Simulation summary

At the optB88-vdW//r²SCAN+rVV10 level, the reaction Ru(EtCp)2 → C14H17Ru* + H* (by C-H scission, on the surface's metal atoms; Ru(EtCp)2 = bis(ethylcyclopentadienyl)ruthenium) at a full inhibitor layer of methanesulfonic acid (bound by MeSO3H → CH3SO3* + ½ H2; 5.6 per nm²) on bare TiN(100) (1.78 nm² cell) (remark: not checked against measurements; a surface atom is drawn up, over an unknown barrier; from a constrained structure, not a true saddle; its electronic state is in doubt) shows an apparent activation energy relative to the separated reactants of 5.91 eV, an activation barrier relative to the adsorbed state of 6.77 eV and a shift of the transition-state energy by the inhibitor, inhibited less uninhibited surface, each at its best site of 5.70 eV.
At the ωB97M-V//r²SCAN+rVV10 level, the reaction HfCl4 → HfCl3* + Cl* at a full inhibitor layer of octylphosphonic acid (bound by OctPO3H2 + OH* → PC8H17O3* + H* + H2O; 5.0 per nm²) on OH-terminated amorphous HfO₂ (6.7 OH nm⁻²) (1.19 nm² cell) (remark: not checked against measurements; from a constrained structure, not a true saddle; one patch of a glass that a learned potential made; the reference layer relaxed to a lower form) shows an apparent activation energy relative to the separated reactants of 2.28 eV, an activation barrier relative to the adsorbed state of 2.69 eV and a shift of the transition-state energy by the inhibitor, inhibited less uninhibited surface, each at its best site of 4.83 eV.
At the r²SCAN+rVV10 level, the reaction Hf(NMe2)4 → C8H23HfN4* + H* (by C-H scission; Hf(NMe2)4 = tetrakis(dimethylamido)hafnium) at a full inhibitor layer of (tert-butyl)(dimethylamino)dimethylsilane (bound by SiMe2(tBu)(NMe2) → SiC8H20N* + ½ H2; 2.0 per nm²), less one molecule per cell, on bare tungsten(110) (1.48 nm² cell) (remark: not checked against measurements; an unconfirmed saddle) shows an apparent activation energy relative to the separated reactants of -0.72 eV, an activation barrier relative to the adsorbed state of 0.45 eV and a shift of the transition-state energy by the inhibitor, inhibited less uninhibited surface, each at its best site of 2.90 eV.
At the HSE06-D3(BJ)//r²SCAN+rVV10 level, the reaction Ru(tmm)(CO)3 → Ru(tmm)(CO)2* + CO (Ru(tmm)(CO)3 = tricarbonyl(trimethylenemethane)ruthenium) at a full inhibitor layer of octylphosphonic acid (bound by OctPO3H2 + OH* → PC8H18O3* + H2O; 4.1 per nm²) on OH-terminated amorphous SiO₂ (4.1 OH nm⁻²) (1.45 nm² cell) (remark: not checked against measurements; from a constrained structure, not a true saddle; one patch of a glass that a learned potential made; the slab has a lower form) shows an apparent activation energy relative to the separated reactants of 6.00 eV, an activation barrier relative to the adsorbed state of 6.55 eV and a shift of the transition-state energy by the inhibitor, inhibited less uninhibited surface, each at its best site of 5.06 eV.
At the optB88-vdW//r²SCAN+rVV10 level, the reaction HfCp(NMe2)3 → C11H22HfN3* + H* (by C-H scission; HfCp(NMe2)3 = (cyclopentadienyl)tris(dimethylamido)hafnium) at a full inhibitor layer of thiophene (bound by thiophene → C4H3S* + ½ H2; 4.7 per nm²), less one molecule per cell, on bare copper(111) (1.48 nm² cell) (remark: not checked against measurements) shows an apparent activation energy relative to the separated reactants of 0.03 eV, an activation barrier relative to the adsorbed state of 0.95 eV and a shift of the transition-state energy by the inhibitor, inhibited less uninhibited surface, each at its best site of 0.57 eV.
At the r²SCAN+rVV10 level, the reaction [C5HF6O2]* + Ru(tmm)(CO)3 → [C5HF6O2]Ru(tmm)(CO)2* + CO (Ru(tmm)(CO)3 = tricarbonyl(trimethylenemethane)ruthenium) at a full inhibitor layer of hexafluoroacetylacetone (enol) (bound by Hhfac → C5HO2F6* + ½ H2; 2.5 per nm²) on bare Ru(0001) (1.57 nm² cell) (remark: not checked against measurements; from a constrained structure, not a true saddle) shows an apparent activation energy relative to the separated reactants of 2.73 eV and an activation barrier relative to the adsorbed state of 3.22 eV.
According to rev-vdW-DF2//r²SCAN+rVV10, the reaction N-H* + Ru(tmm)(CO)3 → N-Ru(CO)3(tmm·H)* (Ru(tmm)(CO)3 = tricarbonyl(trimethylenemethane)ruthenium) at a full inhibitor layer of pinacolborane (bound by HBpin + H* → BC6H12O2* + H2; 1.7 per nm²), less one molecule per cell, on NH₂/NH-terminated amorphous Si₃N₄ (4.3 NH₂/nm², 4.3 NH/nm²) (1.16 nm² cell) (remark: not checked against measurements; its edge-sharing tetrahedra may be unusually reactive; one patch of a glass that a learned potential made; the slab has a lower form) has an apparent activation energy relative to the separated reactants of 0.41 eV, an activation barrier relative to the adsorbed state of 1.07 eV, a shift of the transition-state energy by the inhibitor, inhibited less uninhibited surface, each at its best site of 0.02 eV and a reaction energy before product desorption, relative to the separated reactants of -0.03 eV.